Calculated properties

r²SCAN+rVV10 run on amorphous SiO2 with 4.1 OH per nm², band of the bend of OH bonded to Si (mixed with the Si-O stretch of OH bonded to Si; motion of the slab's own bonds; one mode per cell) at the reacting site after the step O-H* + SiH2I2 → O-SiH2I* + HI, 1.5 nm² cell (remark: one small patch, and a learned potential made the glass; the product may have lower forms) finished: share of the named motion in the band = 41 %